CdInI3 in C2/m by r2SCAN+rVV10 → formation energy from the elements -0.58 eV/atom
Cu0.5Ag0.5AlTe2 in I-42d, chemically disordered alloy by r2SCAN+rVV10 → formation energy from the elements -0.39 eV/atom
CaCu3Mn3TiO12 in Im-3, random alloy by r2SCAN+U → formation energy from the elements -1.95 eV/atom
BaSi0.25Ge0.75O3 in P2_12_12_1, chemically disordered alloy by DFT-r2SCAN → formation energy from the elements -2.67 eV/atom
SnGe6Se8 in R-3 by r2SCAN+rVV10 → formation energy from the elements -0.20 eV/atom
KRh2P2 in I4/mmm by DFT-r2SCAN → formation energy from the elements -0.85 eV/atom
TiCrC in P-62m by DFT-r2SCAN → formation energy from the elements -0.35 eV/atom
Al3.778In0.222C3 in R-3m, random alloy by DFT-r2SCAN → formation energy from the elements -0.13 eV/atom
Pt0.619Ir0.381S2 in P-3m1, random alloy by r2SCAN+rVV10 → formation energy from the elements -0.43 eV/atom
Ta1.5V1.5B2 in P4/mbm, chemically disordered alloy by DFT-r2SCAN → formation energy from the elements -0.71 eV/atom
Ti(S0.743Se0.257)2 in P-3m1, chemically disordered alloy by r2SCAN+rVV10 → formation energy from the elements -1.46 eV/atom
Fe0.5Co0.5Si in P213, random alloy by DFT-r2SCAN → formation energy from the elements -0.38 eV/atom
Nb3Te0.75Rh0.25 in Pm-3n, chemically disordered alloy by DFT-r2SCAN → formation energy from the elements -0.23 eV/atom
Ta0.75Au0.25 in Im-3m, random alloy by DFT-r2SCAN → formation energy from the elements 0.00 eV/atom
β-Ca2SiO4 in P2_1/c by DFT-r2SCAN → formation energy from the elements -3.31 eV/atom [lab value: formation enthalpy -2307.5 kJ/mol (beta)]
θ-Fe4Al13 by DFT-r2SCAN → formation energy from the elements -0.22 eV/atom